Simulation summary

ordered Hf₀.₅Ti₀.₅N (Pmma), fixed HfMoN₂ cell; r2SCAN+SOC; calculated band-gap energy 0.00 eV
Mo5Al (Cmmm), on the lattice of Ta5Al; HSE06; calculated band-gap energy 0.00 eV
Zn₂SnSiN₄ (I4̄), (001) plane strained biaxially by +1%; HSE06; calculated band-gap energy 2.71 eV
γ-InSe, at a pressure of 4 GPa; revM06; calculated band-gap energy 2.66 eV [lab value: InSe (rhombohedral, R3m) at ambient pressure: band gap = 1.32 eV (indirect)]
BaMg2Sb2O8 (R-3), on the lattice of BaMg2As2O8; DD-RSH-CAM+SOC; calculated band-gap energy 5.92 eV
CsZn2GaSe4 (I222); HSE06; calculated band-gap energy 2.72 eV
ZnWO4 (P2/c), +2.4% uniaxial strain along [001], other dimensions held; r2SCAN+D3(BJ); calculated band-gap energy 3.33 eV
K2YSbTe4 (P2/m); HSE06; calculated band-gap energy 1.72 eV